Computed values

## WF6 on partially silylated alpha-cristobalite SiO2(101) with 2.4 OSiMe3 and 2.4 OH per nm², intact molecule, surface coverage 0.61 nm^-2
r2SCAN+rVV10 results
remark: one of several forms of this termination
shortest nonbonded distance from adsorbate W to surface H: 3.14 Å
largest change in W-F bond length on adsorption: -0.007 Å

## W(CO)6 on Si(100)-(2×1) with each dimer atom capped by a single H, intact molecule, surface coverage 0.85 nm^-2
r2SCAN+rVV10 results
shortest nonbonded distance from adsorbate W to surface H: 3.54 Å